First-principles data

first intermediate in the aqueous cleavage of the B-N bond of B(NH2)(OH)-NHB(NH2)2 (a cluster model of boron nitride) by H3PO4, 3 further explicit waters, etchant at 1 mol/L, associative path; at this point: adduct by ωB97M-V/SMD//B3LYP-D4 -> Wiberg bond index of the B–N bond to the leaving group 0.83, IAO charge on the central B atom 0.82 e, intrinsic atomic orbital (IAO) charge of the departing nitrogen -0.84 e
the first transition state in the aqueous cleavage of the B-N bond of B(NH2)2-NHB(NH2)2 (a cluster model of boron nitride) by HF, 3 further explicit waters, etchant at 1 mol/L, associative path; at this point: B-F forms by ωB97M-V/SMD//B3LYP-D4 -> Wiberg bond index of the B–N bond to the leaving group 1.02, IAO charge on the central B atom 0.78 e, intrinsic atomic orbital (IAO) charge of the departing nitrogen -0.84 e, Wiberg bond index of the forming B–F bond 0.24